When the (112̄0) surface of CdZn₂STe₂ (space group P3m1, #156) (film 6.4 angstroms in thickness) is calculated with r²SCAN, the γ_surf is 0.37 J m⁻².
When the (001) surface of Hf₄TaN₄ (space group I4/m, #87) (film 4.5 angstroms in thickness) is calculated with SCAN+rVV10, the work function Φ is 3.05 eV.
When the (10-10) surface of Pb6STe5 (space group P-3m1) (3.9 Å film) is calculated with HISS+SOC, the ionization energy is 4.77 eV.
When the (110) surface of WMn₂Ga (space group P4/mmm, #123) (film 4.2 angstroms in thickness) is calculated with PBEsol+DMFT, the max. long-lived d moment (PM state) is 1.573 Bohr magnetons, the largest unscreened (instantaneous) d-shell local moment is 2.498 Bohr magnetons and the QP mass enhancement is 2.864.